We ran PET-OMat-S+D3(BJ) (machine-learned potential) on C3H6N8O (P2_1/c) (pressure: 4 GPa) and found that its softest optical mode frequency at q = 0 (negative if unstable) is 57.40 1/cm.

We ran GGA-PBEsol on ZrGeO4 (R-3m) and found that its softest optical mode frequency at q = 0 (negative if unstable) is 107.4 1/cm.

When C7H9NO2S (P1) is calculated with PET-OMAD-S+D3(BJ) (machine-learned potential), the softest optical mode frequency at q = 0 (negative if unstable) is 31.87 1/cm.

When MoSiC2 (P-4m2) is calculated with GGA-PBEsol, the softest optical mode frequency at q = 0 (negative if unstable) is 195.3 1/cm.

We ran PET-OMat-S (machine-learned potential) on MnGa2SbO8 (Cmmm) and found that its softest optical mode frequency at q = 0 (negative if unstable) is 80.51 1/cm.

We ran PET-MAD-S 1.6 (machine-learned potential) on K2RbCs3P2 (P3m1) and found that its softest optical mode frequency at q = 0 (negative if unstable) is 37.23 1/cm.

We ran MACE-MPA-0 (machine-learned potential) on Sc4Sb2GeP (P-3m1) and found that its softest optical mode frequency at q = 0 (negative if unstable) is 72.42 1/cm.

When ScAg2AsS4 (P2/m) is calculated with PET-MAD-S 1.6+D3(BJ) (machine-learned potential), the softest optical mode frequency at q = 0 (negative if unstable) is -102.4 1/cm.

When C9H8BrNS (P-1) is calculated with rVV10, the softest optical mode frequency at q = 0 (negative if unstable) is 26.11 1/cm.

We ran GFN1-xTB (tight binding) on Ag5FCl4 (I4/mmm) and found that its softest optical mode frequency at q = 0 (negative if unstable) is -51.11 1/cm.

When CsKZn2As2 (P-3m1) is calculated with PET-OMat-S (machine-learned potential), the softest optical mode frequency at q = 0 (negative if unstable) is 41.45 1/cm.

We ran rVV10 on C22H14N2 (P2_1/c) and found that its softest optical mode frequency at q = 0 (negative if unstable) is 38.42 1/cm.

When HfAl2MnO6 (R3) is calculated with GGA-PBEsol (remark: not the ground state), the softest optical mode frequency at q = 0 (negative if unstable) is 148.6 1/cm.

We ran GGA-PBEsol on CdHgSTe (R3m) and found that its softest optical mode frequency at q = 0 (negative if unstable) is 24.74 1/cm.

We ran GGA-PBEsol on Mg4Au8Al3Si (Pm-3m) and found that its softest optical mode frequency at q = 0 (negative if unstable) is 15.24 1/cm.

When TaZnTl2 (P4/mmm) is calculated with BEEF-vdW, the softest optical mode frequency at q = 0 (negative if unstable) is 46.70 1/cm.

When GaInNi4Ti2 (P4/mmm) is calculated with r²SCAN, the softest optical mode frequency at q = 0 (negative if unstable) is 82.68 1/cm.

When YbTlO2 (R-3m) is calculated with GGA-PBEsol, the softest optical mode frequency at q = 0 (negative if unstable) is 25.90 1/cm.

We ran GGA-PBEsol on KNaPH (P3m1) and found that its softest optical mode frequency at q = 0 (negative if unstable) is 79.78 1/cm.

We ran SevenNet-0+D3(BJ) (machine-learned potential) on TlHg2LiS4 (I-42m) and found that its softest optical mode frequency at q = 0 (negative if unstable) is 23.29 1/cm.

We ran SevenNet-l3i5 (machine-learned potential) on LiRuO3 (R-3) and found that its softest optical mode frequency at q = 0 (negative if unstable) is 98.08 1/cm.

When BaSeBr (Immm) is calculated with GGA-PBEsol, the softest optical mode frequency at q = 0 (negative if unstable) is 41.56 1/cm.

When Cu3IrMg4 (P4/mmm) is calculated with GGA-PBEsol, the softest optical mode frequency at q = 0 (negative if unstable) is 31.34 1/cm.

We ran MACE-MPA-0 (machine-learned potential) on ZnZr5 (P4/mmm) and found that its softest optical mode frequency at q = 0 (negative if unstable) is 66.93 1/cm.